Simulation summary

r2SCAN with HSE06 band edges gives V(Si) in cuspidine (Ca4Si2O7F2) (Wyckoff 4e, fractional coordinates (0.23, 0.19, 0.63), defect formation energy minimized over allowed chemical potentials) a formation energy for EF in the middle of the band gap of 4.75 eV.

r²SCAN predicts that the (121) Ba7Ge6 surface (Pnma) (terminated by a half-occupied layer of Ba4Ge4 over Ba3Ge) has a mean in-plane tensile surface stress of 0.4 N/m.

r²SCAN gives the (0001) Zr2Fe3Si surface (P63/mmc) (terminated by a half-occupied layer of Si over Zr) an electron work function of 3.55 eV.

HSE gives V(O) in Tm3B5O12 (Pmna) (site multiplicity 4, Wyckoff letter h, frac. coords 0 0.24 0.93) (remark: further charges may be stable; 4f levels left out) an ε(2+/0) − Ev of 4.29 eV, an Ec − ε(2+/0) of 2.88 eV, an ε(0/-) − Ev of 7.08 eV and an Ec − ε(0/-) of 0.09 eV.